First-principles data

| compound | system | method | remark | ¹⁷O quadrupole coupling C_Q (eQV_zz/h) [MHz] |
|---|---|---|---|---|
| low-density a-InGaZnO4 model with ρ = 4.75 g·cm⁻³ | O atom (bonded to 2 In and 1 Ga; 3.87 Å from the defect) at an O vacancy holding one H (charge +1; as H on metal; the missing O was bonded to 2 In and 1 Ga; nearest metals Ga at 1.8 Å, In at 2.3 Å, In at 2.4 Å, Ga at 3.3 Å and Zn at 3.4 Å) | HSE06 on r2SCAN geometries | such values missed their lab check; a learned potential made the glass | 5.26 |